DFT results

a 2D SnSiSSe sheet with the SnS prototype structure, Si and Se on the upper face and Sn and S on the lower face (relaxed from a polar start) was studied in HSE06 on r2SCAN+rVV10 geometries (remark: not checked against measurements; another form is lower than the polar one), where its in-plane dipole moment per unit area (2D polarization) equals 497 pC/m, its voltage of the top-side vacuum with respect to the bottom-side vacuum equals -1.006 V and its mean effective charge of a metal cation over its polar off-centre shift equals 4.3 e.

Within HSE06 on r2SCAN+rVV10 geometries, a 2D PbSnSSe sheet with the SnS prototype structure, Sn and S on the upper face and Pb and Se on the lower face (relaxed from a polar start) (remark: not checked against measurements; another form is lower than the polar one) is found to have an in-plane dipole moment per unit area (2D polarization) of 241 pC/m, a voltage of the top-side vacuum with respect to the bottom-side vacuum of -0.695 V and a mean effective charge of a metal cation over its polar off-centre shift of 4.3 e.